r2SCAN meta-GGA gives orthorhombic ordered Ta<sub>0.5</sub>Nb<sub>0.5</sub>Mo<sub>7</sub> in Cmmm an intensity reflection coefficient at 450 nm of 59 %, an intensity reflection coefficient at 550 nm of 59 %, an intensity reflection coefficient at 633 nm of 60 % and an intensity reflection coefficient at 650 nm of 60 %.